DFT results

Within PET-OMat-S (machine-learned potential), a (3 1 1)-oriented surface of L12 FePd$_{3}$ (4.6 Å film) is found to have an E$_{surf}$ of 1.6 J/m².
Within LDA, Cu10Zn8InSn (space group I4/mmm) is found to have a mean density of states in a window of roughly ±0.4 eV centred on E$_{F}$ of 0.226 states/eV per atom.